Calculated properties

## Cl(ads) on Mo(110)
RPBE//rev-vdW-DF2 results
remark: the same calculation in rev-vdW-DF2 missed its lab check on binding energies
adsorption Gibbs free energy ΔG_ads(T, p) at T = 200 °C and p = 10 Pa, harmonic approximation: -2.81 eV
adsorption Gibbs free energy ΔG_ads(T, p) at T = 300 °C and p = 10 Pa, harmonic approximation: -2.60 eV
adsorption Gibbs free energy ΔG_ads(T, p) at T = 400 °C and p = 10 Pa, harmonic approximation: -2.39 eV

## transformation of surface-bound Mo(NH2)Cl4 into surface-bound Mo(HCl)(NH)Cl3 on the Mo/N-terminated (001) facet of β-phase Mo2N
harmonic transition-state theory on optB88-vdW//rev-vdW-DF2 results
remark: the same calculation in rev-vdW-DF2 missed its lab check on barriers
200 °C forward rate constant, log10(k/s⁻¹): -2.5
300 °C forward rate constant, log10(k/s⁻¹): 0.3
400 °C forward rate constant, log10(k/s⁻¹): 2.3
log₁₀ of the backward rate constant kb (s⁻¹) at 300 °C: 9.7